Calculated properties

According to DFT (PBEsol), tetragonal SrMgAl3 in I-4m2 has a mean density of states in a window of roughly ±0.2 eV centred on E_F of 0.270 states/eV per atom, a G_Hill of 38.72 GPa, a Young's modulus E in the Hill approximation of 92.68 GPa, an elastic stiffness c11 of 85.62 GPa, an elastic stiffness c12 of 34.10 GPa and an elastic stiffness c13 of 26.67 GPa.
According to PET-OMAD-S (machine-learned potential), trigonal Sn6SiC in P3m1 has a bulk modulus K of 53 GPa.